DFT results

Crystal, Space group, Method, Result
C6H8CdCl2N2, P21/m, r²SCAN+rVV10, EFG Vzz (N) -6.59 ×10²¹ V/m²; quadrupole asymmetry parameter for nitrogen 0.36; unsigned quadrupole coupling constant (QCC) of N 3.26 MHz; frequency of the uppermost N NQR line 2.74 MHz; EFG Vzz (Cd) -4.99 ×10²¹ V/m²; quadrupole asymmetry parameter for cadmium 0.93
K2IrBr6, Fm-3m, r²SCAN+rVV10, magnetization M 0.11 μB per atom